According to GGA-PBEsol, Ba2FeTaO6 [Fm-3m] (remark: not the ground state; doubtful: the gap is so narrow that the bands may be crossed or inverted) has a calculated energy band gap of 0.1 eV.

According to HSE06 hybrid DFT, ZrTiSb<sub>2</sub>O [C2/m, No. 12] has a calculated energy band gap of 0.0 eV.

According to HSE06 hybrid DFT, ZrSiO<sub>4</sub> [I-4m2, No. 119] has a calculated energy band gap of 4.9 eV. Measurements on ZrSiO4 (phase not stated) find a band gap of 6.5 eV (approximate).

According to GGA-PBEsol, GaAl<sub>2</sub>InPAs<sub>3</sub> [Pm, No. 6] has a calculated energy band gap of 1.0 eV.